Calculated properties

When S on Si's site in diamond cubic Si (Fd-3m) (neutral) is calculated with PBEsol (partly with r²SCAN force constants) + T-matrix and Boltzmann transport (remark: the same calculation in r2SCAN missed its lab check; rough, as its electronic state depends on the k-points; the force constants are rough; sensitive to a small gap between the defect's levels), the defect concentration giving Δκ_L/κ_L,0 = −10% at 300 K is 3.6e+18 cm^-3 and the defect concentration giving Δκ_L/κ_L,0 = −50% at 300 K is 6.3e+19 cm^-3. When P on Si's site with added H near the interface of pseudomorphic Si0.5Ge0.5 on Si(001) (at a depth of 3.4 Å in the Si from interface 1) is calculated with HISS (remark: one site in one model; a metastable level in HSE06; the passivant doesn't stay bonded at the defect; the same calculation in HSE06 missed its lab check), the E_t − E_v (+2/+1), Si0.5Ge0.5 is 0.11 eV. When the band of the wag of CH2 bonded to C and Zn (mixed with the rock of CH3 bonded to C; one mode per cell) at the reacting site after the step Hf-O-H* + ZnEt2 → Hf-O-ZnEt* + C2H6 (earlier: HfCl4 binds at O-H and loses Cl as HCl, then H2O replaces the grafted group's Cl with OH, releasing HCl (three times)) on Q³ α-cristobalite SiO2(101) surface (4.9 SiOH nm⁻²) (1.6 nm² supercell) is calculated with GGA-PBEsol (remark: such values missed their lab check in r2SCAN+rVV10; another conformer than in r2SCAN+rVV10; the product may have lower forms), the harmonic frequency is 1158 cm⁻¹. We ran a mean-field microkinetic model on RPBE//rev-vdW-DF2 (worse than guessing on published processes) on thermal ALD of Ni on Ni(111) from Ni(tmeda)Cl2, then AlH3(N(CH3)3) (doses: 10 Pa for 2 s then 100 Pa for 10 s, with 5 s purges, tmeda: tetramethylethylenediamine) (remark: this model missed its lab check; the model has no sink for the precursor's carbon, so any that stays limits growth; the precursor may be bound too weakly, as this method favours another spin; the cycles deposit an excess of the co-reactant's metal, with solid AlN favoured; the co-reactant alone keeps depositing its own metal) and found that its net Ni deposition per ALD cycle at 100 °C is 0.00 atoms/nm² and its net Ni deposition per ALD cycle at 200 °C is 0.00 atoms/nm². We ran PBEsol (partly with r²SCAN force constants) + T-matrix on substitutional Ta on the Si site (Ta_Si) in zinc-blende SiC (defect charge of +1) (remark: not checked against measurements; the defect's scattering is probably a little low; a charged defect's resonance can depend on the cell's size; from a small supercell, whose images affect the defect strongly) and found that its lowest resonance frequency in phonon scattering from the phase shifts, including broad resonances is 3.8 THz. We ran RPBE-D3//r²SCAN+rVV10 on trisilylamine adsorbed on Ge(100)-(2×1), with one OH and one H on each dimer, and every OH on the same side of the row (coverage 0.78 per nm², reacted: split into Si3NOH9 (with OH from the surface, unbound) and H (on Ge), 1 Si-H bond opened) (remark: not checked against measurements; other products may be lower) and found that its reactive adsorption energy from the gas (negative if exothermic) is -1.35 eV. We ran LAK on r²SCAN geometries on Cd-doped GaAlAs2 (P-4m2, 1.4×10²¹ cm⁻³, 12.5% of Al sites substituted) (long-range-ordered alloy, regularly spaced neutral dopants, constrained to the pristine r2SCAN cell, no SO coupling) (remark: the same calculation in HSE06 missed its lab check) and found that its theoretical hole-induced band gap change in the pristine host (jellium model, equal carrier density) is 0.018 eV, its optical band gap widening (undoped host, same hole concentration, jellium background) is 0.340 eV, its m*_opt (undoped host + jellium, same hole concentration) is 0.529 m0 and its unscreened ħω_p (undoped host, same hole concentration in jellium) is 1.89 eV. We ran DD-RSH-CAM on substitutional Pb on the Zn site (Pb_Zn) in sphalerite (ZnS) and found that its ZPL energy for electron capture by the +1 charge state is 2.39 eV, its lattice reorganization energy λ (e⁻ capture, initial q = +1) is 0.50 eV, its average phonon energy for electron capture in charge state +1 is 37 meV, its lower-bound Huang-Rhys factor for capture of an electron by the defect with charge +1 is 13.5, its configuration-coordinate crossing-point barrier for electron capture by the +1 charge state is 1.79 eV and its peak emission energy E_em for electron capture at charge +1 (if radiative) is 1.89 eV. We ran LAK on r²SCAN geometries on an O atom (bonded to 1 In and 3 Zn; 3.66 Å from the defect) at an O vacancy (charge 0; the missing O was bonded to 1 In and 3 Zn; nearest metals In at 1.9 Å, Zn at 2.0 Å, Zn at 2.3 Å, Zn at 2.4 Å and In at 2.9 Å) in amorphous oxide of In and Zn in the atomic ratio 1:1 (remark: such values missed their lab check; a learned potential made the glass; it may ionize in a larger cell) and found that its NQCC C_Q for ¹⁷O is 1.69 MHz. When the reaction HI* → H* + I* on Ru(0001) precovered with 2.9 CH2CHCH2 per nm² (1.02 nm² cell) is calculated with rev-vdW-DF2 (remark: this method missed its lab check on clean surfaces' barriers; the clean surface's value is doubtful), the ΔE_TS relative to the clean surface (gas-phase reference for both) is 0.18 eV. When the reaction O-H* + Si2H6 → O-SiH3* + SiH4 (first ligand exchange) on a-InGaZnO4 at a surface coverage of 6.9 OH/nm² (1.16 nm² surface cell) is calculated with RPBE//r²SCAN+rVV10 (remark: r2SCAN+rVV10 missed its lab check on barriers; one patch of a glass that a learned potential made), the activation energy from the adsorbed state is 1.40 eV, the E(TS) − E(separated reactants) is 1.63 eV, the reverse barrier from the adsorbed products is 2.09 eV and the maximum rise in energy from any state to a later one on the full reaction and desorption profile is 1.63 eV. We ran HSE06 on r²SCAN geometries on a Ga atom (bonded to 4 O; 3.93 Å from the defect) at an O vacancy holding one H (charge -1; as H on metal; the missing O was bonded to 1 In and 2 Ga; nearest metals In at 1.9 Å, Ga at 2.0 Å, Ga at 2.8 Å, Ga at 3.5 Å and Ga at 3.6 Å) in amorphous In-Ga oxide (In:Ga = 1:5) (remark: such values missed their lab check; a learned potential made the glass; it may ionize in a larger cell; metals trap two of the electrons, and in HSE06 such forms are almost never as stable as charge +1) and found that its ⁷¹Ga quadrupolar coupling constant C_Q is -16.3 MHz. When the ligand transfer F* + B(CH3)3 → CH3* + BF(CH3)2, which hands CH3 to a top Al atom (originally bonded to 6 F) on six-coordinate site of α-AlF3(01-12) (surface unit cell of 1.92 nm²) is calculated with r²SCAN+rVV10 (remark: this method missed its lab check on barriers; a higher saddle may lie on the way; a more strongly bound state lies off this path; the saddle may be that of another motion), the effective activation energy E_a,eff (largest uphill climb from any state to a later one, desorption included) is 1.36 eV. We ran r²SCAN on N on O's site near the interface of SiO2 on Si(001) (1.3 Å into the amorphous SiO2 from interface 2, at a site bonded to 2 Si) (remark: one site in one model; one charge is only metastable; includes a wider rearrangement of the stack; the same calculation in HSE06 missed its lab check) and found that its Fermi energy relative to the Si VBM at which charge states +1 and 0 are equally stable is -0.19 eV and its Fermi energy relative to the Si VBM at which charge states 0 and -1 are equally stable is -0.90 eV. When substitutional Hf on the Y site adjacent to an Y vacancy (Hf_Y–V_Y) in cubic Y2O3 (charge -1, spin 1/2, on the Y site with 6 O at a mean 2.28 Å and the Y site with 6 O at a mean 2.28 Å, about C1 symmetry, nucleus: O with 4 Y at 2.26 to 2.33 Å, 2.79 Å from the atom with the most spin) is calculated with HSE (remark: this charge is never the stable one), the spin-up minus spin-down p occupation in the atom's PAW sphere is 0.037 electrons. When an O atom (bonded to 1 In, 2 Ga and 1 Zn; 3.66 Å from the defect) at interstitial H (charge -1; as H on metal; nearest metals Zn at 1.8 Å, In at 2.0 Å, Zn at 2.6 Å, Ga at 2.8 Å and Ga at 2.9 Å) in amorphous indium gallium zinc oxide with an atomic ratio of In:Ga:Zn = 1:3:2 is calculated with HSE06 on r²SCAN geometries (remark: such values missed their lab check; a learned potential made the glass; usually not the lowest form at this charge), the NQCC C_Q for ¹⁷O is -2.23 MHz. When substitutional Hf on the Al site adjacent to an Al vacancy (Hf_Al–V_Al) in α-Al2O3 (charge -3, spin 1/2, about C1 symmetry, nucleus: O with 3 Al at 1.84 to 1.91 Å and 1 Hf at 2.11 Å, 2.11 Å from the atom with the most spin) is calculated with DD-PBE0 on HSE06 geometries, the a_iso(¹⁷O) is 1.92 MHz, the ¹⁷O anisotropic hfi parameter (A∥ − a)/2 is -5.70 MHz, the nuclear quadrupole coupling constant of ¹⁷O is 2.66 MHz and the site spin magnetisation (Voronoi-cell integration) is 0.072 electrons. When substitutional Bi on the Zn site (Bi_Zn) in cubic MgZn7Se8 (#216) (ordered alloy, Wyckoff position 4b, coordinated by 4 Se at an average distance of 2.47 Å) is calculated with DD-RSH-CAM (remark: a lower state may be missing; a further charge may be stable), the lowest value of q among the stable charge states is -1 e. We ran harmonic transition-state theory on rev-vdW-DF2 on the reaction Ir(MeCp)(chd)* → Ir(MeCp)* + chd* on Ir(111) precovered with 3.7 NH per nm² (1.61 nm² cell, chd: 1,3-cyclohexadiene) (remark: this method missed its lab check on clean surfaces' barriers; the layer has a lower arrangement that the search missed; the search may have missed a lower arrangement of the layer; the path may rise further; only an estimate, as no saddle converged; may be too fast, as any rise to the separated fragments isn't counted) and found that its log10 of the forward rate constant in s⁻¹ at 200 °C is 2.0, its log10 of the forward rate constant in s⁻¹ at 300 °C is 3.9, its log10 of the forward rate constant in s⁻¹ at 400 °C is 5.3 and its log10(s_r) at 300 °C, with s_r the reactive sticking coefficient without blocking by the layer is -6.0. We ran harmonic transition-state theory on optB88-vdW//rev-vdW-DF2 on the reaction CH3OH* → CH3O* + H* on Rh(211) precovered with 5.6 Cl per nm² (1.07 nm² cell) (remark: the same calculation in rev-vdW-DF2 missed its lab check on clean surfaces' barriers) and found that its log10 of the forward rate constant in s⁻¹ at 200 °C is 4.3, its log10 of the forward rate constant in s⁻¹ at 300 °C is 5.8, its log10 of the forward rate constant in s⁻¹ at 400 °C is 6.8 and its log10 of the site-normalized backward rate constant in s⁻¹ at unit coverages, 300 °C is 8.5. When one Ar atom in vitreous GeSe (at one cell's bottleneck, in a ring of 8 Ge and 5 Se atoms, centred 1.97 Å from the nearest atom of the undisturbed glass, closest contact Ar to Se 2.93 Å, at the transition state) is calculated with r²SCAN+rVV10 (remark: a learned potential made the glass; the top is approximate, as no saddle converged), the net atomic charge on Ar (Bader) is -0.05 e, the largest single-atom displacement of the glass network is 1.10 angstrom and the strain energy of the glass network is 0.97 eV. We ran r²SCAN on r²SCAN+rVV10 geometries on an N atom (bonded to 2 H and N; donating 2 H bonds to O) of intact adsorbed N2H4 on TiO2(101) (anatase, clean surface) (adsorbed at an areal density of 0.86/nm²) and found that its atoms-in-molecules (AIM) charge on N in the ground state is -0.79 e, its net Bader charge of the core-ionized nitrogen atom, core-hole charge included is -0.85 e and its adsorbate Bader electron gain in the core-hole state (overstates charge transfer) is 0.20. We ran rev-vdW-DF2 on the reaction Cu(P(CH3)3)(Cp)* → Cu(P(CH3)3)* + (Cp)* on Al-terminated θ-CuAl2(001) precovered with 2.7 CH3CH(CH2)CH3 per nm² (1.83 nm² surface supercell) (remark: this method missed its lab check on clean surfaces' barriers; the saddle has no imaginary mode on a rigid slab; the surface itself rearranges; the layer rearranges into a higher form than its reference, and a lower one may exist; the search may have missed a lower arrangement of the layer) and found that its saddle-point energy with respect to the gaseous reactant is -1.67 eV and its ΔE_TS relative to the clean surface (gas-phase reference for both) is 0.06 eV. We ran r²SCAN ΔSCF on r²SCAN+rVV10 geometries on a Cl atom (in Cl3Ti; bonded to Ti, and to In of the surface) of reacted TiCl4 (split into Cl3Ti (on In and O) and Cl (on In)) on bare bixbyite In2O3(111) (coverage 0.56 per nm²) (remark: its lab check passed, but had no case like this; other products may be lower) and found that its BE(Cl 2p3/2) relative to E_vac of the surface prior to adsorption (single-line experimental calibration) is 203.84 eV.